Computed values

Within PET-OMAD-S (machine-learned potential), PdAu4Cu3Sn4 in C2/m (-1.6% uniaxial strain along [010]) is found to have an E(ε) − E(0) of 1.345 meV/atom and a uniaxial normal stress (compression negative) of -1.499 GPa.
Ge4 Nb1 Ti3 in Pmmm, No. 47 was studied in PBEsol, where its unit-cell parameter a equals 3.645 Å, its b lattice parameter equals 4.622 Å, its c equals 7.493 Å, its density ρ equals 6.932 g/cm³, its mean NN distance equals 2.605 Å and its shortest Ti–neighbor distance in the first coordination shell equals 2.582 Å.
Experiment gives Ru2Ge3 (P-4c2) a band gap of 0.34 eV (tetragonal high-temperature phase, high-temperature phase, gap derived from resistivity, resistivity vs temperature). Within HSE06@PBE, tetragonal Ru2Ge3 is found to have a computed E_gap of 0.81 eV.
forsterite (Mg2SiO4) in Pnma (+1.6% uniaxial strain along [100]) was studied in rigid-ion Morse (force field), where its E(ε) − E(0) equals 1.158 meV/atom and its uniaxial normal stress (compression negative) equals 2.150 GPa.
Within PBE+D3(BJ), tetradymite-type Sb2SeTe2 in R-3m, No. 166 (ε_[0001] = +3.6%, uniaxial) is found to have a ⟨ε_⊥⟩ of -0.739 %.
Within GFN1-xTB (tight binding), MnP-type nickel monosilicide (uniaxial strain ∥ [001]: +2.4%, transverse dimensions constant) (remark: doubtful: it relaxed to a cell whose proportions differ from the given one's by over 8%) is found to have a lowest ω_opt(Γ) (< 0 if imaginary) of 65.65 cm⁻¹.
Within PBE, In1 N2 Sc1 in R-3m, No. 166 (remark: doubtful) is found to have an effective mass of electrons of 0.21 m₀.
As1 Bi1 Ge2 Te5 in P3m1, No. 156 (P3m1 atomic arrangement with 30% mixed pairs) was studied in PBE (remark: doubtful: it includes the strain energy of another functional's geometry), where its heat of formation equals -0.09 eV/atom.
C8 Pb1 Si7 in P3m1, No. 156 was studied in PBEsol, where its V/N equals 11.2 Å3/atom.
Ba2PbZrO6 in P4/mmm was studied in PBE, where its density ρ equals 7.046 g/cm³, its mean NN distance equals 2.301 Å, its unit-cell parameter a equals 4.294 Å, its c equals 8.551 Å and its average nearest-neighbor distance at the 6-coordinate Zr site equals 2.125 Å.
Within PET-OMat-S (machine-learned potential), Na1 Ni4 Sb12 in Im-3, No. 204 is found to have a heat of formation of -0.16 eV/atom.
Experiment gives YNiO3 (monoclinic perovskite, P21/c) an ordered moment of 0.7 μB (for Ni, Ni4+ site of charge-disproportionated structure). orthorhombic yttrium nickelate perovskite was studied in r2SCAN, where its largest local spin magnetic moment μ_spin equals 0.990 μ_B.